CH$_{2}$NH$_{2}$* → CH$_{2}$NH* + H* step on a θ-CuAl$_{2}$(101) slab with mixed Al/Cu termination
functional: rev-vdW-DF2
N-H distance in the transition state (breaking bond): 1.63 Å
magnitude of the transition state's imaginary frequency (rigid slab): 1053 cm-1
net Bader charge on the adsorbate in the transition state: -1.51 e
zero-point correction to the forward barrier: -0.24 eV

N$_{2}$H$_{4}$(ads) → NH$_{2}$NH(ads) + H(ads) on Ir(211) at a NH precoverage of 9.1 nm⁻², 1.09 nm² surface supercell
functional: rev-vdW-DF2
remark: the layer rearranges into a higher form than its reference, and a lower one may exist
N-H distance in the transition state (breaking bond): 1.71 Å
magnitude of the transition state's imaginary frequency (rigid slab): 626 cm-1
net Bader charge on the adsorbate in the transition state: -0.03 e
zero-point correction to the forward barrier: -0.26 eV

the reaction CH3NH2* → CH3NH* + H* on Al-terminated NiAl(100)
functional: rev-vdW-DF2
N-H distance in the transition state (breaking bond): 1.52 Å
magnitude of the transition state's imaginary frequency (rigid slab): 1216 cm-1
net Bader charge on the adsorbate in the transition state: -0.91 e
zero-point correction to the forward barrier: -0.24 eV

*CHNH$_{2}$ → *CHNH + *H on Ni$_{2}$Al$_{3}$(10-11) (Al-terminated)
functional: rev-vdW-DF2
N-H distance in the transition state (breaking bond): 1.50 Å
magnitude of the transition state's imaginary frequency (rigid slab): 1209 cm-1
net Bader charge on the adsorbate in the transition state: -1.96 e
zero-point correction to the forward barrier: -0.21 eV

reaction Hf(NH3)CpCl* → Hf(NH2)CpCl* + H* on Hf/N-terminated HfN(100)
functional: rev-vdW-DF2
remark: the barrier may be too low, as DFT didn't follow the whole path
N-H distance in the transition state (breaking bond): 1.36 Å
magnitude of the transition state's imaginary frequency (rigid slab): 1306 cm-1
net Bader charge on the adsorbate in the transition state: -0.63 e
zero-point correction to the forward barrier: -0.24 eV

dissociation of adsorbed (CH$_{3}$)$_{3}$CNH$_{2}$ into adsorbed (CH$_{3}$)$_{3}$CNH and H on Mo(110) with 2.3 preadsorbed Cp ligands per nm², 1.75 nm² surface supercell
functional: rev-vdW-DF2
N-H distance in the transition state (breaking bond): 1.34 Å
magnitude of the transition state's imaginary frequency (rigid slab): 1295 cm-1
net Bader charge on the adsorbate in the transition state: -0.37 e
zero-point correction to the forward barrier: -0.20 eV

dissociation of adsorbed CHNH into adsorbed HCN and H on the Al/Ru-terminated RuAl(110) surface
functional: rev-vdW-DF2
N-H distance in the transition state (breaking bond): 1.41 Å
magnitude of the transition state's imaginary frequency (rigid slab): 1215 cm-1
net Bader charge on the adsorbate in the transition state: -1.05 e
zero-point correction to the forward barrier: -0.19 eV